Computed values

r²SCAN predicts that a Sb dopant on a Ge site (SbGe) (site 2 of 3) in Ge₃Si₃N₈ (Pm, No. 6) (1 in 6) has an a-axis length of 7.758 Å, a unit-cell parameter b of 3.027 Å, a unit-cell edge length c of 7.819 Å, a ⟨d⟩ from the doped site to its 4 NNs of 2.028 Å and a per-atom volume change ΔV/V_0 of 2.085 %.